[DFT (PBEsol)] cubic Cu₄OSe (No. 215): length of lattice vector a = 4.674 Å, mass per unit volume = 5.678 g/cc, average distance from each atom to its closest neighbor = 1.896 Å, mean Se–neighbor distance (4 nearest neighbors) = 2.216 Å
[DFT (PBE)] AlGa3Sb4 (P3m1): mass per unit volume = 5.009 g/cc, average distance from each atom to its closest neighbor = 2.688 Å, length of lattice vector a = 4.382 Å, c-axis length = 14.42 Å, mean Al–neighbor distance (4 nearest neighbors) = 2.690 Å, mean Ga–neighbor distance (4 nearest neighbors) = 2.690 Å
[r2SCAN meta-GGA] NiAs-type CuSn, neutral copper monovacancy, 32-atom simulation cell: density of states N(E) averaged over approximately EF ± 0.4 eV = 0.290 states/eV per atom
[PET-OMat-S+D3(BJ) (machine-learned potential)] monoclinic ordered Sb₂Se₁.₅Te₁.₅ (No. 6), two-dimensional crystal, 2-layer: cleavage energy Ecl = 0.53 J m-2
[DFT (PBEsol)] epsilon-NTa (101̄0) surface (No. 189), 6.0 Å slab: surface energy = 3.69 J m-2
[vdW-DF-cx] orthorhombic CrGeTe₂ (001) surface (No. 58), 8.2 Å slab: density of states N(E) averaged over approximately EF ± 0.2 eV = 0.262 states/eV per atom, spin polarization near the Fermi level = 99.74 %, max. atomic spin moment ms = 3.782 μB
[PET-OMat-S (machine-learned potential)] Cs2ZrPAs (Immm) (remark: doubtful: it relaxed to a cell whose proportions differ from the given one's by over 8%): E_form = -0.32 eV/atom
[r2SCAN meta-GGA] rhombohedral Cl₂Li₅N (No. 166): calculated bandgap energy = 2.55 eV
[r2SCAN+rVV10] 2H-GaS, two-dimensional crystal, 2-layer: harmonic average of the effective mass of holes over crystal directions = 3.951 m0
[r2SCAN meta-GGA] trigonal ordered Ge₁.₅Si₁.₅N₄ (No. 159), neutral germanium interstitial, pure-element reservoirs, 28-atom supercell: formation enthalpy = 4.88 eV
[DFT (PBE)] CuZnS2 (Pmc21), (010) surface, 6.5 Å film: electron work function = 5.76 eV
[PBE+D3(BJ)] trigonal MoS₂Se₂V (No. 156), tungsten atom occupying a molybdenum lattice site, site fraction 1/4: density of states N(E) averaged over approximately EF ± 0.4 eV = 0.290 states/eV per atom, spin polarization near the Fermi level = -22.91 %, net spin magnetic moment per cell = 3.21 μB, max. atomic spin moment ms = 0.752 μB